Calculated properties

rock-salt sodium fluoride (space group #225), neutral H interstitial, 32-atom cell
functional: DFT-r2SCAN
total spin magnetic moment of the cell: 1 Bohr magnetons
maximum spin magnetic moment on a single atom: 0.265 Bohr magnetons